First-principles data

| crystal | symmetry | method | result | experiment |
|---|---|---|---|---|
| rock-salt YbSe | Fm-3m | r²SCAN+rVV10 | theoretical density 8.65 g cm⁻³; energy relative to the most stable decomposition products -474 meV/atom; cohesive energy E_c 4.77 eV per atom; DOS at E_F 0.47 per eV per atom | - |
| AsLiO7P2 | No. 4 | DFT-PBEsol | theoretical density 2.88 g cm⁻³ | - |
| Cu2Li2Si2Y | No. 186 | DFT (r2SCAN) | theoretical density 4.36 g cm⁻³; energy relative to the most stable decomposition products 30 meV/atom; cohesive energy E_c 3.94 eV per atom; DOS at E_F 0.27 per eV per atom | - |
| M-YTaO4 | C2/c | r²SCAN+rVV10 | theoretical density 7.61 g cm⁻³; energy relative to the most stable decomposition products -68 meV/atom; cohesive energy E_c 7.63 eV per atom | YTaO4 (phase not stated): density = 7.5 g/cm³ (Nb-activated phosphor) |